DFT results

Q: What does hybrid DFT (HSE06) give for a Br-on-O substitution (Br_O) in bixbyite In₂O₃ (charge +2, spin 1/2, about C1 symmetry, nucleus: In with 6 O at 2.11 to 2.27 Å, 2.27 Å from the atom with the most spin)?
A: The quadrupole coupling eQVzz/h of ¹¹⁵In is 158 MHz, the field-gradient asymmetry η is 0.67, the net spin on the atom (in its Voronoi cell) is -0.006 electrons, the net s spin on the atom (in its PAW sphere) is -0.003 electrons and the net p spin on the atom (in its PAW sphere) is -0.004 electrons.